{"formula": "Pb2HfTiO6", "sg": "P4/mmm", "case": "under 6 GPa pressure", "xc": "PBEsol", "remark": "doubtful", "mean electron mass [electron masses]": 0.71}
{"formula": "monoclinic HfO2", "sg": "P2_1/c", "case": "biaxially strained by -1% in the (001) plane", "xc": "PBEsol", "mean electron mass [electron masses]": 1.44}
{"formula": "SnCSi2O8", "sg": "Imm2", "xc": "mBJ", "mean electron mass [electron masses]": 0.42}
{"formula": "HgZn3S3Se", "sg": "P3m1", "case": "uniaxially strained by +3% along [1-100]", "xc": "PBEsol", "mean electron mass [electron masses]": 0.11}